First-principles data

With r2SCAN+rVV10, we obtain for a free-standing (001) slab of polar orthorhombic (Pca21) ZrO2 with 6 cation layers (polar c axis, 1×2 supercell, 2 OH⁻ adsorbed on the positive surface and as many H⁺ on the negative, 2 Y substituting for Zr and 1 O vacancy, all per 53 Å² cell, dopants in the central layers) (remark: not checked against measurements; the doped film is only metastable; includes a rearrangement of a face) a solution energy (taking up bixbyite Y2O3 and giving off monoclinic ZrO2) of -0.048 eV per Y.